{"compound": "amorphous Si3N4 with 4.3 NH2 and 4.3 NH per nm²", "system": "etch step (*N)2SiF2 + H2O(g) → (*N)SiF2(OH) + *NH (H2O breaking the Si-N back bond; once the site has reacted with 1 HF), at the Si that starts bonded to F at 1.59, F at 1.60, N at 1.72 and N at 1.73 Å, whose 1.72 Å bond breaks, 1.16 nm² cell", "method": "transition-state theory on r2SCAN+rVV10", "remark": "this method missed its lab check on barriers; its edge-sharing tetrahedra may be unusually reactive; one patch of a glass that a learned potential made; one site of one small amorphous model; the surface is metastable, as it has a lower form", "log₁₀ of the barrier-crossing rate (s⁻¹ per free site) from the gas phase at 250 °C and 1 Torr": -7.5, "log₁₀ of the barrier-crossing rate (s⁻¹ per free site) from the gas phase at 600 °C and 1 Torr": -3.6, "log₁₀[k(25 °C)/s⁻¹] for reaction from the adsorbed complex": -14.7, "log₁₀[k(250 °C)/s⁻¹] for reaction from the adsorbed complex": -3.2, "log₁₀[k(600 °C)/s⁻¹] for reaction from the adsorbed complex": 2.9}
{"compound": "Si(111) terminated by one H atom per outermost Si atom", "system": "reaction Si-H* + HfCl4 → Si-HfCl3* + HCl (ligand exchange on a hydrogen-ended surface), 1.15 nm² cell", "method": "transition-state theory on r2SCAN+rVV10", "remark": "not checked against measurements", "log10 r (r in s⁻¹ per free site), from the gas phase at 1 Torr and 100 °C": -21.9, "log10 r (r in s⁻¹ per free site), from the gas phase at 1 Torr and 200 °C": -17.0, "log10 r (r in s⁻¹ per free site), from the gas phase at 1 Torr and 300 °C": -13.7, "log10 r (r in s⁻¹ per free site), from the gas phase at 1 Torr and 400 °C": -11.4, "lg(k/s⁻¹), adsorbed state → TS, at 100 °C": -14.5, "lg(k/s⁻¹), adsorbed state → TS, at 200 °C": -8.7}
{"compound": "otherwise Cl-covered Ge(001) with a (2×1) reconstruction", "system": "reaction SiHCl3(g) → SiHCl2* + Cl* (dissociative adsorption) at the two atoms of one dimer (bare Ge and bare Ge), 2.56 nm² cell", "method": "transition-state theory on HSE06-D3(BJ)//r2SCAN+rVV10", "remark": "r2SCAN+rVV10 missed its lab check on barriers", "log10 r (r in s⁻¹ per free site), from the gas phase at 1 Torr and 300 °C": 1.1, "log10 r (r in s⁻¹ per free site), from the gas phase at 1 Torr and 400 °C": 1.0, "log10 r (r in s⁻¹ per free site), from the gas phase at 1 Torr and 500 °C": 1.0, "lg(k/s⁻¹), adsorbed state → TS, at 300 °C": 5.8, "lg(k/s⁻¹), adsorbed state → TS, at 400 °C": 6.7, "lg(k/s⁻¹), adsorbed state → TS, at 500 °C": 7.4}
{"compound": "F-covered SiO2(0001) (α-quartz, 9.7 F/nm²)", "system": "etch step (*O)2SiF2 + HF(g) → (*O)SiF3 + *OH (HF breaking the Si-O back bond), 1.44 nm² cell", "method": "transition-state theory on r2SCAN+rVV10", "remark": "this method missed its lab check on barriers", "log₁₀ of the barrier-crossing rate (s⁻¹ per free site) from the gas phase at 25 °C and 1 Torr": -11.1, "log₁₀ of the barrier-crossing rate (s⁻¹ per free site) from the gas phase at 250 °C and 1 Torr": -5.3, "log₁₀ of the barrier-crossing rate (s⁻¹ per free site) from the gas phase at 600 °C and 1 Torr": -2.1, "log₁₀[k(25 °C)/s⁻¹] for reaction from the adsorbed complex": -6.4, "log₁₀[k(250 °C)/s⁻¹] for reaction from the adsorbed complex": 1.3, "log₁₀[k(600 °C)/s⁻¹] for reaction from the adsorbed complex": 5.4}
{"compound": "Si0.5Ge0.5(100)-(2×1), with one H on each dimer atom", "system": "etch step (*Ge)2SiF2 + HF(g) → (*Ge)SiF3 + *GeH (HF breaking the Si-Ge back bond; once the site has reacted with 1 HF), at a site where one Si atom starts bonded to F at 1.60, F at 1.60, Ge at 2.37, Ge at 2.37 Å, 1.22 nm² cell", "method": "transition-state theory on ωB97M-V//r2SCAN+rVV10", "remark": "r2SCAN+rVV10 missed its lab check on barriers; a lower path may exist; one random arrangement of the alloy", "log10 r (r in s⁻¹ per free site) from the gas phase at 1 Torr, 25 °C": -19.0, "log10 r (r in s⁻¹ per free site) from the gas phase at 1 Torr, 250 °C": -9.6, "log10 r (r in s⁻¹ per free site) from the gas phase at 1 Torr, 600 °C": -4.5, "log10 of the rate coefficient in s⁻¹ for crossing the activation barrier from the adsorbed state, 25 °C": -13.8, "log10 of the rate coefficient in s⁻¹ for crossing the activation barrier from the adsorbed state, 250 °C": -2.7}